Simulation summary

GGA-PBEsol gives the (110) surface of B2 CoFe (space group Pm-3m) (11.9 Å film) (remark: doubtful) a spin polarization around the Fermi energy of -59.58 %. r²SCAN predicts that monoclinic platinum palladium silicide (PtPdSi₂) (space group P2₁/m) (-3% biaxial strain in the (010) plane, indexed on the ordered cell) has an average DOS within approximately ±0.4 eV of the Fermi level of 0.209 states/eV per atom. HSE06@PBE gives the (010) face of monoclinic Ge2 N4 Si1 (space group P2₁/m) (t_film = 7.6 Å) a calculated VBM–CBM gap of 2.11 eV. LDA gives boron on the silicon site in zinc-blende Si₀.₅Ge₀.₅ (1 out of 16) (remark: doubtful) a substitution energy of 0.76 eV. GGA-PBE predicts that the (010) face of orthorhombic ordered In₀.₅Al₀.₅N (space group Pmc2₁) (t_film = 11.5 Å) has an electron affinity χ of 4.11 eV. GGA-PBE predicts that α-cristobalite-like carbon dioxide has a calculated lowest direct band-gap energy E_dir of 6.786 eV. MACE-MPA-0 (machine-learned potential) predicts that tetragonal Zr₄CoAu intermetallic (space group I422) has a heat of formation of -0.28 eV per atom. GGA-PBEsol predicts that the (11-20) surface of YZnPO (space group R-3m) (5.8 Å film) has an ionization potential (IP) of 4.32 eV. PBE+D3(BJ) predicts that selenium on the bromine site in CdI2-type magnesium bromide (1-in-18 doping, with -0.5% equibiaxial strain parallel to (0001)) has an a of 3.795 Å, a lattice constant c of 6.222 Å, an average nearest-neighbor distance at the 3-coordinate dopant site of 2.606 Å and a volume change per atom of -0.973 %. PBE+D3(BJ) predicts that a freestanding sheet of trigonal ordered InSe₀.₅S₀.₅ (space group P-3m1) (1-layer) has a heat of formation of -0.48 eV per atom. LDA predicts that the (110) surface of Co (space group Fm-3m) (7.4 Å film) has a γ_surf of 3.14 J/m^2. When Co (Fm-3m) is measured, the mean surface energy is 1.95 J/m² (solid-vapour, near melting point). r²SCAN predicts that tetragonal magnesium lead fluoride (MgPbF₄) (space group P4/mmm) has a direction-averaged hole mass m_h (harmonic mean) of 1.905 m0. r²SCAN predicts that indium on the germanium site (site 2 of 2) in monoclinic ordered Ge₀.₇₅Si₀.₂₅O₂ (space group C2) (1 out of 6) has an a of 7.093 Å, a b-axis lattice constant of 7.239 Å, a lattice constant c of 7.097 Å, an average nearest-neighbor distance at the 4-coordinate dopant site of 2.037 Å and a volume change per atom of 4.579 %. GGA-PBE predicts that the (100) face of orthorhombic ordered Hf₀.₅Zr₀.₅O₂ (space group Pmmn) (t_film = 7.2 Å) has an electron affinity χ of 2.32 eV. GGA-PBE predicts that the (11-20) face of indium nitride (t_film = 8.8 Å) has an ionization potential (IP) of 5.31 eV. PBE+D3 predicts that a neutral selenium monovacancy (site 2 of 2) in orthorhombic Cd4 Hg1 Se2 Te3 (space group Imm2) (vs. pure elements, 30 atoms/cell) (remark: doubtful: it includes the strain energy of another functional's geometry) has a formation enthalpy of 2.59 eV.